First-principles data

compound, symmetry, case, method, result
Sr4Cu2ScInO6Se2, P21/m, -, DFT (r2SCAN), volume 17 Å³/atom
Sc₆TaTe₇I₇, "P3̄, No. 147", -, r²SCAN+D4, bulk modulus 19 GPa
Tl₂SrO₄, "Pnma, No. 62", -, DFT (r2SCAN), bulk modulus 117 GPa
CaMg₂Pt, "Pnma, No. 62", (011) surface, DFT (r2SCAN), surface energy 0.8 J/m2
Pb₄La₂O₁₁, "P2₁/c, No. 14", -, DFT (r2SCAN), volume 14 Å³/atom
LiAu7, I4/mmm, (001) surface, DFT (r2SCAN), adsorption energy of H by r2SCAN -0.02 eV; adsorption energy of O by r2SCAN 2.62 eV; adsorption energy of H less that of O by r2SCAN -2.64 eV
Ga₄Ti₇O₁₆, "P6₃/mmc, No. 194", (0001) surface, DFT (r2SCAN), surface energy 0.4 J/m2
Cu₅AuGa₂Al₄O₁₂, "P2/m, No. 10", -, DFT (r2SCAN), volume 10 Å³/atom
Li₄NH, "I4₁/a, No. 88", -, DFT (r2SCAN), net moment 0.0 μB/atom
CdZnGe₂P₄, "I4̄, No. 82", -, DFT (r2SCAN), energy of formation -0.2 eV/atom
Pt₇Ag₉Ga₂, "P3m1, No. 156", -, DFT (r2SCAN), net moment 0.0 μB/atom
calcite-type VBO₃, -, H interstitial, r²SCAN+U, binding energy of one added H atom -1.06 eV; volume that one added H atom takes up 6.4 Å³; change of the cell's net moment with one H atom added 1 μB